DFT results

Within RPBE on r²SCAN+rVV10 geometries, a shorted capacitor of wurtzite GaN (0001) between Cu(111) electrodes (8 cation planes thick, fcc Cu strained to fit the film, abrupt single-domain model) (remark: the same calculation in HSE06 missed its lab check; in GaN, electron barriers came out too high and hole barriers too low) is found to have an electron injection barrier at the electrode from which the polarization points away of 0.87 eV, a conduction-band offset from the electrode Fermi level (P toward the interface) of 0.96 eV, a hole barrier Φh at the interface with negative bound polarization charge of 1.15 eV and a hole injection barrier at the electrode to which the polarization points of 1.06 eV.

wurtzite GaN with Ca on 4.17% of the cation sites and Hf on 4.17% of the cation sites (stress-free, one quasi-random Ga44Ca2Hf2N48 cell) was studied in PBEsol (remark: not checked against measurements), where its cell length a equals 3.223 Å and its c equals 5.213 Å.

H3PO4-assisted aqueous Si–N bond hydrolysis at Si(OH)2-NH in the cyclic silicon nitride cluster model Si(OH)2NH(SiH2NH) (3 additional explicit water molecules, 1 M etchant, associative mechanism) was studied in ωB97M-V/SMD//B3LYP-D4 (remark: this method missed its lab check), where its relative Gibbs energy of the pre-reactive complex (25 °C, separated reactants as zero) equals 2.1 kJ mol⁻¹, its Gibbs free energy of the first transition state (Si-O bond formation) relative to the separated reactants at 25 °C equals 15.5 kJ mol⁻¹, its G(first intermediate, adduct) − G(separated reactants) at 25 °C equals -24.8 kJ mol⁻¹, its free energy of intermediate 2 (an adduct) with respect to the isolated reactants at 25 °C equals -18.0 kJ mol⁻¹, its G_rel of the second TS (Si–N bond rupture with 2 H transfers, 25 °C, isolated reactants = 0) equals -17.2 kJ mol⁻¹ and its Gibbs energy ΔG of the post-reactive complex relative to the reactants at infinite separation (25 °C) equals -105.0 kJ mol⁻¹.

Within transition-state theory on r²SCAN+rVV10, MoO2Cl2 adsorbed on a full inhibitor layer of (diethylamino)trimethylsilane (bound by SiMe3(NEt2) + H* → SiC3H9* + C4H11N; 2.7 per nm²), less one molecule per cell, on amorphous Al2O3 film surface with an areal OH density of 7.2/nm² (1.11 nm² supercell) (remark: not checked against measurements; one patch of a glass that a learned potential made; the slab has a lower form; with estimated vibrations) is found to have an Ea(molecular desorption, 400 °C) in the Arrhenius rate law of 1.24 eV, a log10 of the frequency factor for molecular desorption in s⁻¹ at 400 °C of 17.8, a 250 °C rate constant for desorption as the intact molecule, as log10(k/s⁻¹) of 5.8, a 400 °C rate constant for desorption as the intact molecule, as log10(k/s⁻¹) of 8.5 and a 550 °C rate constant for desorption as the intact molecule, as log10(k/s⁻¹) of 10.2.

H out-diffusion at the Rh(111) surface (hydrogen coverage 1.8 nm⁻², from the most favorable site 2.15–4.3 Å beneath the surface to the most favorable one at most 2.15 Å beneath it, neglecting quantum tunneling) was studied in RPBE + harmonic transition-state theory on rescaled rev-vdW-DF2 geometries and vibrations, where its log₁₀ rate constant (s⁻¹) at 200 °C equals 7.2, its log₁₀ rate constant (s⁻¹) at 300 °C equals 8.2 and its log₁₀ rate constant (s⁻¹) at 400 °C equals 8.9.

Within LAK on r²SCAN geometries, a Ga atom (neighbours O at 1.78, 1.81 and 1.83 Å; nearest metal In at 2.95 Å; 3.72 Å from the defect) at an O vacancy holding one H (charge 0; as H on metal; the missing O was bonded to 1 In, 1 Ga and 1 Zn; nearest metals Zn at 1.9 Å, In at 2.2 Å, Ga at 2.9 Å, Zn at 3.3 Å and Zn at 3.7 Å) in amorphous 1:3:2 indium-gallium-zinc oxide (remark: not checked against measurements; a learned potential made the glass; the isotropic part lacks core polarization; this form is never the stable one in HSE06) is found to have a ⁶⁹Ga isotropic hyperfine coupling constant of 527 MHz, a ⁶⁹Ga principal HFCC (smallest in magnitude) of 473 MHz, an intermediate-magnitude principal value of the ⁶⁹Ga hyperfine tensor of 475 MHz and a largest-magnitude ⁶⁹Ga A-tensor principal component of 632 MHz.

the wet-etch reaction in which liquid water breaks the Si-Si bond of silicon modeled as a SiH2(OH)-Si(OH)3 cluster (associative route in pure H₂O, 3 explicit waters in addition to the reactants) was studied in DLPNO-CCSD(T)/CBS//B3LYP-D4 plus ωB97M-V/SMD solvation (remark: this method missed its lab check), where its relative Gibbs energy of the pre-reactive complex (25 °C, separated reactants as zero) equals 6.6 kJ mol⁻¹, its ΔG at 25 °C from the separated reactants to the first transition state (Si–O bond formation with hydrogen transfer) equals 105.9 kJ mol⁻¹, its G(first intermediate, adduct) − G(separated reactants) at 25 °C equals 104.0 kJ mol⁻¹, its G_rel of the second TS (Si–Si bond rupture, 25 °C, zero at the isolated reactants) equals 130.1 kJ mol⁻¹, its second-intermediate free energy referenced to the free reactants (bond broken, entering group bonded to the centre, 25 °C) equals 89.3 kJ mol⁻¹ and its TS3 Gibbs energy vs. free reactants (3 H transfers, 25 °C) equals 102.3 kJ mol⁻¹.

Within ωB97X-D3(BJ), gaseous AuMe(CO)⁺ (doublet, cation of: carbonyl(methyl)gold) is found to have a ZPE of 1.117 eV, a lowest harmonic vibrational wavenumber of 80 cm-1 and a highest harmonic vibrational frequency of 3206 cm-1.

Within r²SCAN, an In atom (bonded to 5 O at 2.05 to 2.47 Å) in amorphous 4:1:1 indium-gallium-zinc oxide (defect-free, melt-quenched sample 3) (remark: such values missed their lab check, which had only other elements; a learned potential made the glass) is found to have a ¹¹⁵In quadrupole coupling C_Q (eQV_zz/h) of -251 MHz and an EFG tensor asymmetry of 0.86.

Within PBE0-D3(BJ)//ωB97X-D3(BJ), ion-pair production in the gas phase (e + GaI2 → GaI⁺ + I⁻ + e) (remark: not checked against measurements) is found to have a minimum energy thermochemically required for the reaction at 0 K of 7.25 eV.

Within r²SCAN with HSE06 band edges, a substitutional P impurity at the O site (PO) in rhombohedral yttrium oxyfluoride (remark: an unsure finite-size correction; the host's gap may be too narrow; this method missed its lab check) is found to have an E(3+/5+) - E_VBM of 2.65 eV, an E_CBM - E(3+/5+) of 3.99 eV, an E(1+/3+) - E_VBM of 2.95 eV and an E_CBM - E(1+/3+) of 3.69 eV.

Within RPBE//rev-vdW-DF2, Cl adatom layer on CoAl(110) terminated by both Al and Co atoms (surface cell area 0.91 nm²) (remark: not checked against measurements) is found to have a ΔEf per adsorbate at 1.1 nm^-2 vs. Cl2(g), mean of -1.94 eV, a ΔEf per adsorbate at 3.3 nm^-2 vs. Cl2(g), mean of -1.97 eV, a ΔEf per adsorbate at 4.4 nm^-2 vs. Cl2(g), mean of -2.00 eV, a ΔEf per adsorbate at 6.6 nm^-2 vs. Cl2(g), mean of -1.78 eV, a ΔEf per adsorbate at 7.7 nm^-2 vs. Cl2(g), mean of -1.65 eV and a ΔEf per adsorbate at 8.8 nm^-2 vs. Cl2(g), mean of -1.59 eV.